Calculated properties

barium titanium tin oxide (Ba$_{3}$TiSn$_{2}$O$_{9}$) in P$\bar{3}$m1 was studied in r2SCAN meta-GGA (remark: without LO-TO splitting), where its maximum zone-center phonon frequency (no LO-TO splitting) equals 750 cm⁻¹.

Within r²SCAN+U and HSE06, BaMn$_{2}$O$_{14}$Si$_{4}$Sr$_{2}$ in C2 is found to have a static k value of 9.0.

Within r²SCAN+U, calcium cobalt scandium oxide (Ca$_{6}$Co$_{3}$ScO$_{12}$) in C2 (remark: has imaginary modes) is found to have a largest imaginary phonon frequency of -105 cm⁻¹, a maximum phonon wavenumber of 658 cm⁻¹ and a highest LO phonon frequency at Γ of 654 cm⁻¹.

Within HSE06+SOC, free carriers (electrons) in Cu$_{2}$GeHgSSe$_{3}$ in Cm is found to have a S at carrier concentration 1e+18 cm⁻³ and T = 600 K of -286 μV K⁻¹, a S at carrier concentration 1e+19 cm⁻³ and T = 600 K of -122 μV K⁻¹ and a S at carrier concentration 1e+20 cm⁻³ and T = 600 K of -72 μV K⁻¹.